First-principles data

compound	case	method	remark	ionization energy [eV]
InGaTe₂	nanosheet, parallel bilayer, Te-on-Te stacking	HSE06@PBE	doubtful	5.46
WSeTe	nanosheet, untwisted bilayer, Te facing a hollow of the other layer	HSE06@PBE	doubtful	5.42
Sb2Se2Te	sheet, two layers, parallel, Se over Se	r2SCAN+D3(BJ)	-	5.48
BiSbS3	sheet	r2SCAN+D3(BJ)	doubtful	6.33
InGaSe₂	nanosheet	PBE+D3(BJ)	doubtful	5.85
WSe₂	nanosheet, parallel bilayer, Se-on-Se stacking	GGA-PBE	-	4.96
Bi₂SeTe₂	nanosheet, bilayer, one layer rotated by 180°, Te directly above Te	revPBE+D3(BJ)	doubtful	5.46
BiSbSeTe₂	nanosheet, double layer, interlayer rotation 180°, Te at the Sb top site	r2SCAN+D3(BJ)	doubtful	5.09
ZrS2	sheet	LDA	-	6.75
BiSbSTe2	sheet, two layers, parallel, Te over Te	PBE+D3(BJ)	doubtful	4.95
PtSe2	sheet, two layers, parallel, Se over Pt	PBE+rVV10L	-	5.17
InS	nanosheet, 180°-twisted bilayer with S in the hollow position	PBE+D3(BJ)	-	6.08
SnZnTe₂	nanosheet, untwisted bilayer, Te facing a hollow of the other layer	HSEsol	doubtful	6.18
ZrAsBr	nanosheet, parallel bilayer, As-on-As stacking	r²SCAN	doubtful	4.64
SnSSe	sheet, two layers, parallel, Se over S	PBEsol+D3	doubtful	6.25
Bi2S3	sheet	PBEsol+D3(BJ)	-	6.25
MoS₂	nanosheet, bilayer, one layer rotated by 180°, S directly above S	rev-vdW-DF2	-	5.90
MoSSe	sheet, two layers, turned 180°, Se over S	GGA-PBEsol	doubtful	6.08
Ga₂SeS	nanosheet, double layer, interlayer rotation 180°, S at the Ga top site	LDA	doubtful	5.61
GaS	nanosheet	PBE+D3	-	6.20
PbSe	sheet, two layers, parallel, Pb over Se	HSE06@PBE	doubtful	6.64
WSSe	nanosheet, bilayer, 0° twist, Se atop W	LDA+SOC	doubtful	5.79
Sb2SeTe2	sheet, two layers, parallel, Te over Se	PBEsol+D3(BJ)	doubtful	5.18
InSbSeTe2	sheet, two layers, turned 180°, Te over In	PBE+D3(BJ)	doubtful	5.27